Compound & System & Theory & Remark & Energy below the CB edge at which the +1 and -1 charge states have equal formation energies (only the hydride counted for -1) [eV] \\
\hline
interstitial H in a-InGaZnO$_4$ at a reduced density of 5.24 g/cm³ & site average & HISS & a learned potential made the glass; not checked against measurements & -0.43 \\